First-principles data

Task: estimate the r²SCAN+rVV10 result for a neutral W interstitial in TaW2MoSe8 (Pmm2, orthorhombic) (cell size N_atoms = 24) (remark: doubtful: the cells may differ in a second way, such as a distortion that only some of them made, so their differences needn't come from the stated change).
Answer: largest shift of a host atom 1.001 Å

Task: estimate the GGA-PBE result for a neutral As interstitial in SrNi2As2 (I4/mmm, tetragonal) (+1.2% biaxial strain in the (001) plane of the ordered structure, 25-atom supercell).
Answer: largest shift of a host atom 1.129 Å

Task: estimate the r²SCAN result for neutral interstitial F in NiSi3P4 (I-42m, tetragonal) (cell size N_atoms = 32).
Answer: largest shift of a host atom 1.279 Å

Q: What does r²SCAN give for a neutral Hf interstitial in ordered Hf0.5Zr0.5O2 (P-4m2, tetragonal) (cell size N_atoms = 24)?
A: The largest shift of a host atom is 2.497 Å.

Q: What does GGA-PBE give for neutral interstitial H in MgZnAl4O8 (F-43m, cubic) (cell size N_atoms = 28)?
A: The largest shift of a host atom is 0.050 Å.

Task: estimate the PBE+D3(BJ) result for a neutral Br interstitial in ordered Hf0.5Zr0.5Br4 (P2, monoclinic) (cell size N_atoms = 30).
Answer: largest shift of a host atom 0.809 Å

Task: estimate the r²SCAN result for a neutral H interstitial in W2B (I4/mcm) (24-atom cell).
Answer: largest shift of a host atom 0.047 Å

Task: estimate the GGA-PBE result for a neutral Ba interstitial in BaPbHf2O6 (Pmm2, orthorhombic) (cell size N_atoms = 30).
Answer: largest shift of a host atom 3.238 Å